Calculations on the band of the bend of OH bonded to Si (mixed with the Si-O stretch of OH bonded to Si; motion of the slab's own bonds; the 3rd highest in wavenumber of 3 such; one mode per cell) at the reacting site after the step O-H* + HfCp(NMe2)3 → O-Hf(C5H5)(NMe2)2* + HNMe2 on low-cristobalite SiO2(101) (single-silanol coverage: 4.9 nm⁻²) (1.6 nm² cell) with DFT-PBEsol (remark: not checked against measurements; the product may have lower forms) yield an IR intensity per cell from the dynamic dipole normal to the surface of 3.1 km/mol.